Simulation summary

1. Na2Tm2US6 (C2/m): DFT-r2SCAN average atomic basin volume of sodium from Bader analysis 9.6 Å^3, average atomic basin volume of thulium from Bader analysis 14.4 Å^3, average atomic basin volume of uranium from Bader analysis 19.5 Å^3, average atomic basin volume of sulfur from Bader analysis 33.3 Å^3
2. monoclinic LaNaSe4Sn2 (P2/m): DFT-HSE06 theoretical bandgap energy 1.39 eV
3. cubic Mg23Sr6 (Fm-3m): DFT-r2SCAN C11 47.6 GPa, C12 21.0 GPa, C44 25.0 GPa
4. monoclinic Br6IU (C2/m): r2SCAN+rVV10 site-projected magnetic moment of U 1.19 μB